Simulation summary

the gas-phase dissociative electron attachment e⁻ + SeMe(tBu) → Se(tBu) + CH3⁻; r²SCAN-D4//ωB97X-D3(BJ) (remark: not checked against measurements); thermochemical threshold energy at 0 K 2.60 eV
wurtzite AlN (space group P63mc), Hf on Al's site next to O on N's site, charge -1, spin 1/2, about Cs symmetry, nucleus: Al with 3 N at 1.94 to 1.96 Å, 2.7 Å from the atom with the most spin; DD-PBE0 on HSE06 geometries (remark: the isotropic part lacks core polarization); isotropic ²⁷Al hyperfine coupling a -92.6 MHz; axial ²⁷Al hyperfine coupling b (A∥ = a + 2b) -6.29 MHz